Formula	Symmetry	Functional	Net moment [μB per atom]
Cs2CaCrI6	C2/m	r2SCAN+U+rVV10	0.00